DFT results

formula; theory; result
η′-Cu6Sn5(100)/tetragonal RuIn3(101) interface; r²SCAN+rVV10; "smallest cross-interface atomic separation 2.51 Å; dipole-induced potential shift at the interface 0.68 eV"
P6/mmm TaB2(10-11) on R3c Ag3AsSe3(11-20); r²SCAN+rVV10; "smallest cross-interface atomic separation 2.05 Å; dipole-induced potential shift at the interface -0.39 eV"
tetragonal yttrium disilicide (001)/cubic germanium(100) interface; r²SCAN+rVV10; "smallest cross-interface atomic separation 2.45 Å; dipole-induced potential shift at the interface 0.15 eV"
cubic germanium telluride (100)/cubic zinc gallate (100) interface; r²SCAN+rVV10; "smallest cross-interface atomic separation 1.90 Å; dipole-induced potential shift at the interface -0.70 eV"
cubic trivanadium silicide (100)/orthorhombic Ba2ZnBi2(010) interface; r²SCAN+rVV10; "smallest cross-interface atomic separation 3.02 Å; dipole-induced potential shift at the interface 1.65 eV"
cubic ruthenium aluminide (110)/chalcopyrite-type CuPN2(110) interface; r²SCAN+rVV10; "smallest cross-interface atomic separation 1.90 Å; dipole-induced potential shift at the interface -0.44 eV"
P213 CoSi(110) on Pnma SnS(100); r²SCAN+rVV10; "smallest cross-interface atomic separation 2.28 Å; dipole-induced potential shift at the interface 1.01 eV"
orthorhombic scandium digermanide (010)/gallium selenide (0001) [P6_3/mmc] interface; r²SCAN+rVV10; "smallest cross-interface atomic separation 2.86 Å; dipole-induced potential shift at the interface -0.99 eV"
orthorhombic titanium digermanide (001)/cubic calcium selenide (100) interface; r²SCAN+rVV10; "smallest cross-interface atomic separation 2.70 Å; dipole-induced potential shift at the interface 1.14 eV"
rhombohedral SrCeN2(10-14)/cubic carbon(100) interface; r²SCAN+rVV10; "smallest cross-interface atomic separation 2.65 Å; dipole-induced potential shift at the interface -2.06 eV"
fluorite calcium fluoride (110)/trigonal silica(10-10) interface; r²SCAN+rVV10; smallest cross-interface atomic separation 1.60 Å
monoclinic tantalum diantimonide (10-1)/trigonal germanium dioxide (10-11) interface; r²SCAN+rVV10; smallest cross-interface atomic separation 1.99 Å